r²SCAN run on Mg13Mn (C2/m) (remark: metallic, and in good metals electrons carry most of the heat) finished: Pugh ratio (K/G) = 1.97, longitudinal speed of sound = 5.78 km/s, transverse sound velocity = 3.18 km/s, average acoustic velocity = 3.54 km/s, ΘD = 376 K, κ_min = 0.86 W/(m K)
r²SCAN run on YPd₄Ge₂ (P4₂/mnm, No. 136) (remark: metallic, and in good metals electrons carry most of the heat) finished: Pugh ratio (K/G) = 3.61, longitudinal speed of sound = 4.64 km/s, transverse sound velocity = 2.09 km/s, average acoustic velocity = 2.35 km/s, ΘD = 272 K, κ_min = 0.74 W/(m K)